formula  space group  case  method  remark  result  observed
SrBi2O4  C2/m  H interstitial, growth conditions most conducive to defect formation  r2SCAN+rVV10 with HSE06 band edges  -  defect formation energy at the valence band maximum (q = +1) -1.97 eV; defect formation energy at the valence band maximum (q = -1) 4.49 eV  -
SiC  -  P migration by the vacancy mechanism, 4H, on Si's site, paired with a vacancy of Si, charge +1  RPA+ on r2SCAN's orbitals  The program warned of excitonic_instability at the lowest form or on the highest hop, so an electronic state may not be the lowest; At the highest saddle the closed shell isn't the lowest electronic state; If the spin changes on the way, to 2 unpaired electrons, the barrier in r2SCAN could be as low as 5.53 eV; If the spin changes on the way, to 2 unpaired electrons, the barrier in HSE06 could be as low as 6.24 eV; r2SCAN's gap at that k-point is only 0.26 eV in one structure, and the RPA is unsure at small gaps; this method missed its lab check  Em in the (0 0 1) plane 6.42 eV  -
Zn3BeTe4  P-43m  Zn vacancy, growth conditions most conducive to defect formation  r2SCAN+rVV10 with HSE06 band edges  further charges may be stable  defect formation energy at mid-gap -0.11 eV  -
BaCuScSe3  Cmcm  (011) surface, ending in Cu over 2 Se  DFT-r2SCAN  -  height of occupied surface states above the valence-band maximum (VBM) 0.26 eV; directionally averaged tensile surface stress 0.8 N/m  -
wurtzite AlN  P63mc  Al vacancy next to a Ca-on-Al substitution  DFT-r2SCAN  Ca_Al–v_Al can rearrange into a lower defect  (2-/3-) CTL above the VBM 2.18 eV  -
CuAu-ordered In0.5Ga0.5P  P-4m2  Mg-on-In substitution, growth conditions most conducive to defect formation  r2SCAN with HSE06 band edges  -  defect formation energy at the valence band maximum (q = 0) 1.18 eV; defect formation energy at the valence band maximum (q = -1) 1.21 eV  -
Ca4Si2O7F2  P21/c  interstitial H, in the growth that favours it most  r2SCAN with HSE06 band edges  -  defect formation energy at the valence band maximum (q = +1) -2.04 eV; defect formation energy at the valence band maximum (q = 0) 3.09 eV; defect formation energy at the valence band maximum (q = -1) 6.29 eV  -
B1 ZnSe  -  (1 1 0)-oriented surface, top layer ZnSe, then ZnSe  DFT-r2SCAN  -  E_vac − EF 5.11 eV  ZnSe (F-43m): work function 4.84 eV
Ba4Zr3O10  I4/mmm  F-on-O substitution, crystallographic site 4e, x/a = 0, y/b = 0, z/c = 0.21  r2SCAN with HSE06 band edges  further charges may be stable  (1+/0) CTL above the VBM 4.68 eV; (1+/0) CTL below the CBM 0.00 eV  -
Pr2Ti2O5S2  I4/mmm  (0 0 1)-oriented surface, top layer S, then Pr, from the bulk band edges  DFT-HSE06  4f levels left out  CBM depth below vacuum 4.66 eV  -
HgCd2Se2S  Cmc21  F-on-Se substitution  r2SCAN+rVV10 with HSE06 band edges  further charges may be stable  (1+/1-) CTL above the VBM 1.18 eV; (1+/1-) CTL below the CBM 0.02 eV  -
tetragonal rutile SnO2  -  Nb-on-Sn substitution  DFT-HSE06  further charges may be stable  (1+/0) CTL below the CBM 0.03 eV  -